With PBE, we obtain for Cd5MgS5Se in P3m1 (at 0.5 GPa) a hole effective mass (harmonic mean over directions) of 0.442 m₀.